Calculated properties

Task: estimate the LAK on r2SCAN geometries result for a hydroxyl's O at interstitial H (charge -1; with two electrons trapped on metals) in InGaZnO₄ in a low-density amorphous state at 5.53 g/cm³ (remark: such values missed their lab check; a learned potential made the glass; some sites may ionize in a larger cell; some sites aren't minima in HSE06; most sites include a lasting rearrangement of the glass; most sites are probably less stable than at charge +1).
Answer: ¹⁷O C_Q magnitude (mean of 32 sites) 6.02 MHz, minimum magnitude of the ¹⁷O quadrupolar coupling constant C_Q over 32 sites 3.90 MHz, upper end of the range of ¹⁷O C_Q magnitudes across 32 sites 7.09 MHz, standard deviation (1σ) of the magnitude of the ¹⁷O quadrupolar coupling constant C_Q over 32 sites 0.81 MHz, 5-site mean of the magnitude of C_Q = eQV_zz/h for O-17 bound to 1 Ga and 1 Zn 6.60 MHz and size of the quadrupole coupling C_Q of ¹⁷O (mean over the 3 sites where it's bonded to 2 In) 6.15 MHz